DFT results

NbWS4 in Pm, sheet, 2 layers; LDA; average DOS within approximately ±0.2 eV of the Fermi level: 0.484 states/eV per atom
Cu3Sn(0001) in P6_3/mmc, 6.4 Å film; MS2 (remark: doubtful); average DOS within approximately ±0.2 eV of the Fermi level: 0.399 states/eV per atom